We ran DFT-PBE on AlInSb₂ (P3m1) (ε_biax = +1% in the (0001) plane) and found that its theoretical smallest direct gap is 0.402 eV.
When Li₂NbO₆V (Amm2) is calculated with DFT-HSE06, the theoretical smallest direct gap is 3.770 eV.
When CaZn5O6 (P31m) is calculated with DFT-PBE, the theoretical smallest direct gap is 1.194 eV.
We ran PBEsol+D3 on Au₂KNaO₂Rb₄ (P4/mmm) (ε_biax = -3% in the (001) plane) (remark: doubtful: the gap is so narrow that the bands may be crossed or inverted) and found that its theoretical smallest direct gap is 0.139 eV.